Computed values

1. Al3IrCa (I4mm): GGA-PBEsol electron-phonon resistivity at 300 K 22.7 μΩ-cm
2. GaAg2Ca (R-3m): GGA-PBEsol stiffness matrix element C13 28.91 GPa, stiffness matrix element C33 31.31 GPa, stiffness matrix element C44 21.93 GPa, Drude plasma energy ħω_p averaged over directions 6.279 eV, ab-plane unscreened plasma frequency 6.582 eV, intraband plasma energy for polarisation parallel to the c axis 5.625 eV
3. In2Sc2YN5 (I4/mmm): r²SCAN harmonic mean of the directional hole effective masses 0.368 m_0
4. GaInRbCsO4 (I-4), under 3 GPa: GGA-PBEsol static dielectric constant 10.4
5. SnAl3Ru4 (Pmmm), in the Ru4Al3Ge lattice: HISS+SOC calculated energy band gap 0.00 eV
6. CaSnF4 (P4/mmm): HSE12 calculated smallest direct gap 5.416 eV
7. CdCu2SiS2Te2 (C2): MACE-MPA-0 (machine-learned potential) Debye temperature from elastic wave velocities 230.6 K
8. Sr4Sb2O (I4mm), (001) biaxial strain, ε = -1.2%: r²SCAN static dielectric constant 18.6